We ran LAK on tetragonal Cs2CrClBr5 (#107) ((001) plane strained biaxially by +2.4%) and found that its net magnetization is 0.22 μ_B/atom. We ran PBEsol on rhombohedral RuAgF6 (#148) and found that its net magnetization is 0.38 μ_B/atom. We ran LDA on trigonal Mn2Ga2Si (#164) ((0001) plane strained biaxially by -1%) and found that its net magnetization is 0.55 μ_B/atom. When hexagonal LiNi5 (#189) is calculated with LDA, the net magnetization is 0.41 μ_B/atom. When orthorhombic Fe2Ni (#71) ((010) plane strained biaxially by +1%) is calculated with BEEF-vdW, the net magnetization is 1.95 μ_B/atom. When NpPt2Ge2 (I4/mmm) is calculated with HSE06 (remark: not the ground state), the net magnetization is 0.94 μ_B/atom. When rhombohedral CuMn2NbO6 (#146) is calculated with PBEsol+U, the net magnetization is 0.20 μ_B/atom. We ran N12 on tetragonal FeRuAu2O8 (#82) and found that its net magnetization is 0.10 μ_B/atom.